r²SCAN and r²SCAN+rVV10 predicts that monoclinic BiAgBaS3 in P21/m, monoclinic has a static k value of 38.3.

r²SCAN+U and HSE06 gives cubic Al4CoZnO8 in F-43m, cubic a static k value of 8.6.

r²SCAN and PBEsol+U gives monoclinic Cu2LuO4 in C2/c, monoclinic a static k value of 15.6.

r2SCAN predicts that SrAlGeH in P3m1 has a static k value of 17.6.

r2SCAN gives monoclinic TaScSr2O6 in C2/m, monoclinic a static k value of 34.3.

r2SCAN predicts that trigonal Pd2TlSe3 in P-3m1, trigonal has a static k value of 27.6.

r2SCAN predicts that cubic ordered Mg0.75Zn0.25O in Pm-3m, cubic has a static k value of 12.3.

r²SCAN and r²SCAN+rVV10 gives orthorhombic C6H6CuN5 in Pmmn, orthorhombic a static k value of 3.8.